Q: What does rev-vdW-DF2 give for the (001) surface of HfTa2C3 in Cmcm (6.7 Å film)?
A: The mean density of states in a window of roughly ±0.2 eV centred on EF is 0.239 states/eV per atom.

Q: What does DFT (PBEsol) give for the (110) surface plane of FeAl (iron monoaluminide) in #221 (10.2 Å film)?
A: The mean density of states in a window of roughly ±0.2 eV centred on EF is 1.035 states/eV per atom, the spin polarization near the Fermi level is -51.67 % and the maximum spin magnetic moment on a single atom is 1.970 μ_B.

Task: estimate the DFT (PBE) result for the (11-20) surface plane of CrMnTe2 in #164 (8.4 Å film).
Answer: mean density of states in a window of roughly ±0.2 eV centred on EF 0.579 states/eV per atom, spin polarization near the Fermi level -10.21 % and maximum spin magnetic moment on a single atom 3.869 μ_B

Q: What does DFT (PBE) give for a thin (110)-oriented layer of AgCuNiSn (about 9 Å thick, with Au for the outermost Sn)?
A: The mean density of states in a window of roughly ±0.2 eV centred on EF is 0.482 states/eV per atom.

Q: What does DFT (PBEsol) give for the (100) surface plane of ordered Si1.5Ge0.5C in #119 (4.9 Å film)?
A: The mean density of states in a window of roughly ±0.2 eV centred on EF is 0.296 states/eV per atom.

Q: What does DFT (PBEsol) give for the (0001) surface plane of hexagonal close-packed metallic lithium (5.1 Å film)?
A: The mean density of states in a window of roughly ±0.2 eV centred on EF is 0.536 states/eV per atom.

Task: estimate the DFT (PBE) result for a thin (111)-oriented layer of Au (gold) (about 12 Å thick, with Pt for the outermost Au) (remark: doubtful).
Answer: mean density of states in a window of roughly ±0.2 eV centred on EF 0.544 states/eV per atom

Task: estimate the LDA (VWN) result for an ultrathin sheet of FeGa2S4 (iron thiogallate) in #164 (1 layer).
Answer: mean density of states in a window of roughly ±0.2 eV centred on EF 0.654 states/eV per atom, spin polarization near the Fermi level -43.74 % and maximum spin magnetic moment on a single atom 3.169 μ_B

Task: estimate the DFT (PBEsol) result for the (100) surface of rutile VO2 in P42/mnm (11.3 Å film).
Answer: mean density of states in a window of roughly ±0.2 eV centred on EF 0.466 states/eV per atom, spin polarization near the Fermi level 84.80 % and maximum spin magnetic moment on a single atom 1.243 μ_B

Task: estimate the DFT (PBEsol) result for the (100) surface plane of As2EuRh2 in #139 (4.0 Å film).
Answer: mean density of states in a window of roughly ±0.2 eV centred on EF 1.498 states/eV per atom, spin polarization near the Fermi level 42.92 % and maximum spin magnetic moment on a single atom 6.511 μ_B

Q: What does rev-vdW-DF2 give for the (100) surface plane of ThSb2 (thorium diantimonide) in #129 (8.7 Å film)?
A: The mean density of states in a window of roughly ±0.2 eV centred on EF is 0.700 states/eV per atom.

Task: estimate the DFT (PBE) result for the (001) surface of B20 NiSi in P213 (4.5 Å film).
Answer: mean density of states in a window of roughly ±0.2 eV centred on EF 0.414 states/eV per atom

Q: What does DFT (PBE) give for the (11-20) surface plane of AgSeSnTe in #160 (4.2 Å film)?
A: The mean density of states in a window of roughly ±0.2 eV centred on EF is 0.601 states/eV per atom.

Q: What does PBE+rVV10L give for ZrN (zirconium mononitride) in #194?
A: The mean density of states in a window of roughly ±0.2 eV centred on EF is 0.340 states/eV per atom and the average band velocity magnitude at EF is 5.715 10⁵ m/s.

Task: estimate the DFT (r2SCAN) result for the (11-20) surface plane of AlB2-type molybdenum diboride (4.5 Å film).
Answer: mean density of states in a window of roughly ±0.2 eV centred on EF 0.565 states/eV per atom

Task: estimate the DFT (PBEsol) result for a thin (100)-oriented layer of AgCu2Sn (about 9 Å thick (on the ordered crystal's own axes), with Ta for the outermost Sn).
Answer: mean density of states in a window of roughly ±0.2 eV centred on EF 0.655 states/eV per atom